First-principles data

r2SCAN predicts that a Zn atom (bonded to 4 O; 2.99 Å from the defect) at an O vacancy (charge +2; the missing O was bonded to 1 In, 1 Ga and 1 Zn; nearest metals In at 1.7 Å, Zn at 2.1 Å, Zn at 3.0 Å, Ga at 3.1 Å and Ga at 3.4 Å) in amorphous InGaZnO4 (remark: such values missed their lab check; a learned potential made the glass; includes a lasting rearrangement of the glass) has a C_Q (e²qQ/h) of ⁶⁷Zn of 22.2 MHz and an electric-field-gradient (EFG) asymmetry η of 0.86.
HSE06 on r2SCAN geometries predicts that a Zn atom (bonded to 4 O; 3.74 Å from the defect) at an O vacancy holding one H (charge -1; as H on metal; the missing O was bonded to 1 Ga and 2 Zn; nearest metals Zn at 1.6 Å, Zn at 1.7 Å, Zn at 2.1 Å, Zn at 2.2 Å and Zn at 3.3 Å) in amorphous InGaZnO_x (In/Ga/Zn molar ratio 1/1/4) (remark: such values missed their lab check; a learned potential made the glass; it may ionize in a larger cell; metals trap two of the electrons, and in HSE06 such forms are almost never as stable as charge +1; includes a lasting rearrangement of the glass) has a C_Q (e²qQ/h) of ⁶⁷Zn of -22.9 MHz.